Task: estimate the r2SCAN + Boltzmann transport with a constant relaxation time result for Li2CuSn2 in I41/amd (r2SCAN structure) (remark: this method missed its lab check on Hall coefficients for a constant mean free path).
Answer: ordinary R$_H$ (B ∥ a, B → 0, 295 K) 3.84 ×10⁻¹⁰ m³/C, low-field ordinary R$_H$ (295 K, H ∥ c) 1.98 ×10⁻¹⁰ m³/C and direction-averaged initial slope dρ_H/dB of the ordinary Hall resistivity at 295 K (negative if electron-like) 3.22 ×10⁻¹⁰ m³/C

Task: estimate the r2SCAN + Boltzmann transport with electron-phonon scattering result for D023-Ga$_3$Zr (remark: this method missed its lab check on Hall coefficients for a constant mean free path; so anisotropic that a polycrystal's value can lie far from the mean).
Answer: ordinary R$_H$ (B ∥ a, B → 0, 295 K) -3.44 ×10⁻¹⁰ m³/C, low-field ordinary R$_H$ (295 K, H ∥ c) -1.54 ×10⁻¹⁰ m³/C, direction-averaged initial slope dρ_H/dB of the ordinary Hall resistivity at 295 K (negative if electron-like) -2.80 ×10⁻¹⁰ m³/C and phonon-limited μ$_H$ at 295 K (from directional averages) 22 cm2/V·s

Task: estimate the PBEsol + Boltzmann transport with a constant mean free path result for CaBe2Ge2-type Pt$_2$SrAs$_2$ (DFT-r2SCAN optimised crystal structure) (remark: the same calculation in r2SCAN missed its lab check; so anisotropic that a polycrystal's value can lie far from the mean).
Answer: ordinary R$_H$ (B ∥ a, B → 0, 295 K) 4.65 ×10⁻¹⁰ m³/C, low-field ordinary R$_H$ (295 K, H ∥ c) -1.54 ×10⁻¹⁰ m³/C and direction-averaged initial slope dρ_H/dB of the ordinary Hall resistivity at 295 K (negative if electron-like) 2.59 ×10⁻¹⁰ m³/C

Q: What does HSE06 + Boltzmann transport with a constant relaxation time give for La$_2$TeI$_2$ in R$\bar{3}$m, no. 166 (DFT-r2SCAN optimised crystal structure) (remark: the same calculation in r2SCAN missed its lab check on Hall coefficients for a constant mean free path; without dispersion, so weakly bound layers or chains may lie too far apart; the mean Hall coefficient's sign depends on the scattering that is assumed; so anisotropic that a polycrystal's value can lie far from the mean; numerically unsure, as it hardly conducts in one direction)?
A: The ordinary R$_H$ (B ∥ a, B → 0, 295 K) is 9.83 ×10⁻¹⁰ m³/C, the low-field ordinary R$_H$ (295 K, H ∥ c) is 0.056 ×10⁻¹⁰ m³/C and the direction-averaged initial slope dρ_H/dB of the ordinary Hall resistivity at 295 K (negative if electron-like) is 6.57 ×10⁻¹⁰ m³/C.

Task: estimate the PBEsol + Boltzmann transport with a constant relaxation time result for NiZrSb in Pnma, no. 62 (relaxed using the r2SCAN functional, b the shortest axis and c the longest) (remark: the same calculation in r2SCAN missed its lab check on Hall coefficients for a constant mean free path).
Answer: ordinary R$_H$ (B ∥ a, B → 0, 295 K) 6.40 ×10⁻¹⁰ m³/C, ordinary R$_H$ at 295 K (H ∥ b, low-field limit, negative if electron-like) 3.09 ×10⁻¹⁰ m³/C, low-field ordinary R$_H$ (295 K, H ∥ c) 3.94 ×10⁻¹⁰ m³/C and direction-averaged initial slope dρ_H/dB of the ordinary Hall resistivity at 295 K (negative if electron-like) 4.48 ×10⁻¹⁰ m³/C

Task: estimate the LAK + Boltzmann transport with a constant mean free path result for PtSc$_2$ in Pnma, no. 62 (relaxed using the r2SCAN functional, b the shortest axis and c the longest) (remark: the same calculation in r2SCAN missed its lab check; so anisotropic that a polycrystal's value can lie far from the mean).
Answer: ordinary R$_H$ (B ∥ a, B → 0, 295 K) -2.26 ×10⁻¹⁰ m³/C, ordinary R$_H$ at 295 K (H ∥ b, low-field limit, negative if electron-like) 1.45 ×10⁻¹⁰ m³/C, low-field ordinary R$_H$ (295 K, H ∥ c) 2.32 ×10⁻¹⁰ m³/C and direction-averaged initial slope dρ_H/dB of the ordinary Hall resistivity at 295 K (negative if electron-like) 0.503 ×10⁻¹⁰ m³/C

Q: What does r2SCAN+SOC + Boltzmann transport with a constant relaxation time give for InZrPt$_2$ in Fm$\bar{3}$m, no. 225 (DFT-r2SCAN optimised crystal structure) (remark: the same calculation in r2SCAN missed its lab check on Hall coefficients for a constant mean free path; the lattice has imaginary phonons at 295 K in one or more functionals)?
A: The normal Hall coefficient at 295 K (low field, negative for n-type conduction) is -0.054 ×10⁻¹⁰ m³/C.

Q: What does r2SCAN+SOC + Boltzmann transport with a constant mean free path give for TaMo2B2 in P4/mbm (r2SCAN structure) (remark: the same calculation in r2SCAN missed its lab check)?
A: The ordinary R$_H$ (B ∥ a, B → 0, 295 K) is -2.51 ×10⁻¹⁰ m³/C, the low-field ordinary R$_H$ (295 K, H ∥ c) is -1.81 ×10⁻¹⁰ m³/C and the direction-averaged initial slope dρ_H/dB of the ordinary Hall resistivity at 295 K (negative if electron-like) is -2.28 ×10⁻¹⁰ m³/C.

Q: What does r2SCAN + Boltzmann transport with electron-phonon scattering give for CdHf in P4/nmm, no. 129 (remark: this method missed its lab check on Hall coefficients for a constant mean free path)?
A: The ordinary R$_H$ (B ∥ a, B → 0, 295 K) is 6.38 ×10⁻¹⁰ m³/C, the low-field ordinary R$_H$ (295 K, H ∥ c) is 1.01 ×10⁻¹⁰ m³/C, the direction-averaged initial slope dρ_H/dB of the ordinary Hall resistivity at 295 K (negative if electron-like) is 4.59 ×10⁻¹⁰ m³/C and the phonon-limited μ$_H$ at 295 K (from directional averages) is 22 cm2/V·s.

Task: estimate the PBEsol + Boltzmann transport with a constant relaxation time result for β-magnesium silver antimonide (DFT-r2SCAN optimised crystal structure) (remark: the same calculation in r2SCAN missed its lab check on Hall coefficients for a constant mean free path).
Answer: ordinary R$_H$ (B ∥ a, B → 0, 295 K) 10.2 ×10⁻¹⁰ m³/C, low-field ordinary R$_H$ (295 K, H ∥ c) -5.38 ×10⁻¹⁰ m³/C and direction-averaged initial slope dρ_H/dB of the ordinary Hall resistivity at 295 K (negative if electron-like) 5.02 ×10⁻¹⁰ m³/C

Task: estimate the LAK + Boltzmann transport with a constant mean free path result for CuZr$_2$ in I4/mmm, no. 139 (DFT-r2SCAN optimised crystal structure) (remark: the same calculation in r2SCAN missed its lab check; the lattice has imaginary phonons at 295 K in one or more functionals; the mean Hall coefficient's sign depends on the scattering that is assumed).
Answer: ordinary R$_H$ (B ∥ a, B → 0, 295 K) -2.77 ×10⁻¹⁰ m³/C, low-field ordinary R$_H$ (295 K, H ∥ c) -2.43 ×10⁻¹⁰ m³/C and direction-averaged initial slope dρ_H/dB of the ordinary Hall resistivity at 295 K (negative if electron-like) -2.66 ×10⁻¹⁰ m³/C

Q: What does r2SCAN+SOC + Boltzmann transport with a constant mean free path give for m-tantalum trisulfide (relaxed using the r2SCAN functional, b the shortest axis and c the longest) (remark: the same calculation in r2SCAN missed its lab check; without dispersion, so weakly bound layers or chains may lie too far apart; a component's sign depends on the scattering that is assumed; so anisotropic that a polycrystal's value can lie far from the mean; numerically unsure, as it hardly conducts in one direction)?
A: The direction-averaged initial slope dρ_H/dB of the ordinary Hall resistivity at 295 K (negative if electron-like) is -22.6 ×10⁻¹⁰ m³/C.